## TiCu3Au2 [Pmm2]
DFT-r2SCAN results
maximum atomic magnetic moment μ_max: 0.73 Bohr magnetons
net magnetization: 0.04 T
magnitude of the spin polarization at the Fermi level: 8 %
energy by which FM order is favored over the best competing order: -8 meV per magnetic atom

## K2FeCrV2O9 [P2_1/m]
DFT-r2SCAN results
ΔHf: -2.33 eV atom⁻¹

## MgZr(BO3)2 [C2/c]
DFT-r2SCAN results
mass per unit volume: 4.31 g/cm^3
energy relative to the most stable decomposition products: 35 meV/atom
cohesive energy per atom: 6.70 eV atom⁻¹

## Pt2CrO7 [P21/c]
r2SCAN+rVV10 results
remark: the magnetic order is undecided
maximum atomic magnetic moment μ_max: 1.88 Bohr magnetons
net magnetization: 0.11 T
magnitude of the spin polarization at the Fermi level: 100 %
energy by which FM order is favored over the best competing order: 1 meV per magnetic atom

## IrAl2 [Fm-3m]
DFT-r2SCAN results
incompressibility: 153 GPa

## MgZnSe2 [Pna21], (110) surface
DFT-r2SCAN results
surface energy σ: 0.42 J/m^2

## Sc2GaP [Cmcm]
DFT-r2SCAN results
net magnetization: 0.00 μB per atom

## MnSO3 (manganous sulfite) [R-3]
r2SCAN+U results
shear modulus G: 27 GPa
elastic modulus (E): 72 GPa